Simulation summary

amorphous InGaZnO4, Ga atom (bonded to 4 O at 1.80 to 1.85 Å) (the lower in coupling of 2 such), quenched, defect-free, sample ID 5 by HSE06 on r2SCAN geometries (remark: such values missed their lab check; a learned potential made the glass) -> quadrupole coupling C_Q of ⁷¹Ga 12.0 MHz